Simulation summary

- gaseous BeBr2, name: beryllium dibromide: ωB97M-V//ωB97X-D3(BJ) (remark: not checked against measurements) vertical IP 11.10 eV, AIE 11.05 eV, adiabatic electron affinity EA_ad 0.35 eV, vertical photodetachment energy of the anion 1.38 eV
- the reaction SiHCH3* → SiCH3* + H* on Si-terminated CoSi2(111): harmonic transition-state theory on RPBE//rev-vdW-DF2 (remark: the barrier may be too low, as DFT didn't follow the whole path) log₁₀ of the forward rate constant k$_f$ (s⁻¹) at 200 °C 4.5, log₁₀ of the forward rate constant k$_f$ (s⁻¹) at 300 °C 5.9, log₁₀ of the forward rate constant k$_f$ (s⁻¹) at 400 °C 6.9, log10 of the reverse rate constant in s⁻¹ at 300 °C, per site at unit coverages 2.4
- alpha-gallium sesquioxide (space group R-3c, No. 167), substitutional tin on the gallium site (Sn$_{Ga}$), q = +1, defect density 1×10²⁰ cm⁻³, without phonon-carrier scattering: r2SCAN + T-matrix and Boltzmann transport (remark: this method missed its lab check on dopants that give free carriers; the defect's scattering is probably a little low) mean inverse phonon lifetime at 1.5 THz from defect-induced force-constant changes alone 0.14 ns⁻¹, mean inverse phonon lifetime at 2 THz from defect-induced force-constant changes alone 0.53 ns⁻¹, mean inverse phonon lifetime at 3 THz from defect-induced force-constant changes alone 4.0 ns⁻¹, mean inverse phonon lifetime at 4 THz from defect-induced force-constant changes alone 16 ns⁻¹, mean inverse phonon lifetime at 6 THz from defect-induced force-constant changes alone 13 ns⁻¹, mean inverse phonon lifetime at 8 THz from defect-induced force-constant changes alone 43 ns⁻¹
- transition state of the gas-phase oxidative addition Ru(tmm)(CO)2 + HI → RuH(tmm)I(CO)2, singlet path; tmm: trimethylenemethane: ωB97X-D3(BJ) imaginary frequency ν‡ (absolute value) 605 cm-1, Σq_Hirshfeld (atoms of reactant 1) -0.15 e
- hexagonal NbSi$_2$ (niobium disilicide) (space group P6$_4$22, No. 181), (10-12)-oriented surface, outer planes as cut: Nb/Nb/Si/Si at depths of 0.0/0.4/0.5/0.8 Å: optB88-vdW//rev-vdW-DF2 (remark: not checked against measurements) workfunction 4.00 eV [expt.: NbSi2 (P6222): work function 4.19 eV (298 K)]
- a 3-atom W cluster on Si(111), with one CH3 on each top Si atom: r2SCAN+rVV10 (remark: this method missed its lab check; reactions weren't searched for, so a lower one may exist) relative energy of the surface-bond-cleaving geometry versus the lowest-lying intact geometry -3.02 eV
- lead interstitial in amorphous Al$_2$O$_3$, for q = +3, averaged over cells with only the lowest-energy site of each counted: r²SCAN (remark: a learned potential made the glass; charge or spin leaves the guest in some cells) Q$_B$(Pb) 1.54 e, total magnetic moment 1 Bohr magnetons
- amorphous SiO$_2$ with an OH coverage of 4.1 nm⁻², etch step (*O)SiF3 + H2O(g) → *OH + SiF3(OH)(g) (H2O breaking the last Si-O back bond; once the site has reacted with 2 HF), site with one Si atom initially bonded to three F (1.56, 1.57, 1.57 Å) and one O (1.60 Å), 1.45 nm² surface cell: transition-state theory on ωB97M-V//r2SCAN+rVV10 with a CCSD(T) cluster correction (remark: r2SCAN+rVV10 missed its lab check on barriers; one patch of a glass that a learned potential made; one site of one small amorphous model; the surface is metastable, as it has a lower form) common logarithm of the reaction frequency per free site in s⁻¹ at 25 °C, gas supplied at 1 Torr -13.1, common logarithm of the reaction frequency per free site in s⁻¹ at 250 °C, gas supplied at 1 Torr -7.1, common logarithm of the reaction frequency per free site in s⁻¹ at 600 °C, gas supplied at 1 Torr -3.7, log10 k (k in s⁻¹) at 25 °C, starting from the adsorbed state -6.5, log10 k (k in s⁻¹) at 250 °C, starting from the adsorbed state 1.8, log10 k (k in s⁻¹) at 600 °C, starting from the adsorbed state 6.2
- orthorhombic ZrO$_2$ (zirconium(IV) oxide) (space group Pca2$_1$, No. 29), nitrogen at an interstitial site (N$_{i}$), chemical potentials referenced to the elemental phases: rev-vdW-DF2 with HSE06 band edges (remark: a lower state may be missing; not checked against measurements) ΔH$_f$ (E$_F$ = E$_{VBM}$ + E$_g$/2) 4.05 eV, ground-state defect charge for E$_F$ − E$_V$ = E$_g$/2 -1 e
- (CH$_3$)$_3$CNH$_2$(ads) → (CH$_3$)$_3$CNH(ads) + H(ads) on the Mo(110) surface: RPBE//rev-vdW-DF2 activation energy (E$_a$) relative to the adsorbed reactant state 0.92 eV, transition-state level on the energy profile, with the gas-phase reactant as zero 0.56 eV
- NH$_2$NH(ads) → NHNH(ads) + H(ads) on the Ni(111) surface: rev-vdW-DF2 (remark: not checked against measurements) energy change of the surface reaction, each species adsorbed on its own 0.12 eV
- shorted PbTiO$_3$-based FeCAP (P4mm phase, (001) orientation) with Al(001) electrodes, 17 cation planes thick, ending in PbO, fcc Al strained to fit the film, abrupt single-domain model, planes counted from the interface that the polarization points away from: r2SCAN+rVV10 (remark: not checked against measurements) mean net Bader charge on the cations of cation layer 1 1.30 e, mean net Bader charge on the cations of cation layer 2 2.28 e, mean net Bader charge on the cations of cation layer 3 1.43 e, mean net Bader charge on the cations of cation layer 4 2.29 e, mean net Bader charge on the cations of cation layer 5 1.43 e, mean net Bader charge on the cations of cation layer 6 2.29 e